| Formula | Symmetry | Case | Functional | Remark | Result | measured |
|---|---|---|---|---|---|---|
| MgZn5S3Te3 | #156 | ε_[11-20] = +1.5%, uniaxial | LDA | doubtful: the gap is so narrow that the bands may be inverted | hole eff. mass (directional harmonic avg.) 0.221 m₀ | - |
| Si4H11NO2Te | #31 | - | HSE06+D3(BJ) | doubtful | hole eff. mass (directional harmonic avg.) 4.117 m₀ | - |
| CsCrTe2 | R3m | +1% biaxial strain in the (0001) plane | AK13 | - | hole eff. mass (directional harmonic avg.) 1.027 m₀; largest local spin magnetic moment μ_spin 3.523 Bohr magnetons; magnetocrystalline anisotropy K per atom (K > 0 for an easy axis) -0.149 meV per atom; volumetric magnetocrystalline anisotropy Kmc (positive for easy axis, negative for easy plane) -0.759 MJ/m³; μ_orb of the most magnetic element 0.020 Bohr magnetons | - |
| Sc2GaF9 | #164 | - | BEEF-vdW | doubtful | hole eff. mass (directional harmonic avg.) 3.359 m₀ | - |
| C4H8N10O8 | P-1 | at 3 GPa | r2SCAN+D3(BJ) | - | hole eff. mass (directional harmonic avg.) 3.729 m₀ | - |
| Ba8Sn3GeP8 | #1 | (001) in-plane biaxial strain of -0.8% | r²SCAN | - | hole eff. mass (directional harmonic avg.) 0.641 m₀; ΔE vs. the undeformed cell 1.114 meV per atom; average in-plane stress (σxx + σyy)/2 (tensile > 0) -0.634 GPa | - |
| SrSc2O4 | C2/m | - | LDA | doubtful | hole eff. mass (directional harmonic avg.) 3.073 m₀ | - |
| C2N2O6S2 | #15 | at 6 GPa | HSE12s | doubtful | hole eff. mass (directional harmonic avg.) 4.806 m₀ | - |
| C4H6N4O3S2 | P-1 | at 2 GPa | HSE06+D3 | doubtful | hole eff. mass (directional harmonic avg.) 5.821 m₀ | - |
| Au2ZnSiS3Se | #8 | - | r²SCAN | - | hole eff. mass (directional harmonic avg.) 0.522 m₀; median optical transition energy E_med 5.206 eV | - |
| 3R-Lu2CCl2 | - | at 3 GPa | r2SCAN+D3(BJ) | doubtful | hole eff. mass (directional harmonic avg.) 0.913 m₀ | - |
| Ge | P43212 | - | r²SCAN | - | hole eff. mass (directional harmonic avg.) 0.273 m₀ | Ge (Fd-3m): hole mass 0.3 m_e (298 K) |
| In2Hf2O7 | #12 | keeping the Ga2Hf2O7 lattice | PBEsol | doubtful | hole eff. mass (directional harmonic avg.) 1.279 m₀ | - |
| Cu2PbSnSeTe3 | #40 | - | r²SCAN | - | hole eff. mass (directional harmonic avg.) 0.582 m₀ | - |
| Kr | #225 | at 1.5 GPa | revTPSS | doubtful | hole eff. mass (directional harmonic avg.) 1.621 m₀ | - |
| K2Au4AsP | #1 | - | PBEsol | - | hole eff. mass (directional harmonic avg.) 0.154 m₀; relative energy vs. I-4 ordering 1.009 meV per atom | - |